First-principles data

optB88-vdW gives neutral V(Ir) in Ca₂Ir₃O₈ (R3̄m, no. 166) (supercell size: 26 atoms, reference: pure elements) (remark: doubtful: it includes the strain energy of another functional's geometry) a defect formation enthalpy ΔH_f of 2.81 eV. PBEsol predicts that neutral V(Cs) in Cs₂MgCdBi₂ (P4̄m2, no. 115) (supercell size: 24 atoms, reference: pure elements) has a defect formation enthalpy ΔH_f of 1.56 eV.